First-principles data

1. [TiO(C2H6O7P2)(H2O)3] species in an aqueous medium, distorted octahedral, singlet, ligand bound by 2 phosphoryl O, protonated at alcohol O and phosphoryl O ×2; ligand, in any protonation state: 1-hydroxyethane-1,1-diphosphonate: ωB97M-V/SMD//B3LYP-D4 with no outer waters lowest Wiberg bond order from Ti to the ligand's phosphoryl O 0.52, highest Wiberg bond order from Ti to the ligand's phosphoryl O 0.55, titanium–oxo Wiberg bond order (WBO) 1.98, minimum titanium–water Wiberg bond index 0.16, largest Ti–water Wiberg bond order 0.35